DFT results

Sr2HfTiO6 (Pmm2), +1.5% biaxial strain in the (001) plane | r2SCAN | longest Sr bond length in the first coordination shell: 2.987 Å | ε⊥ (normal to the (001) plane): -0.910 %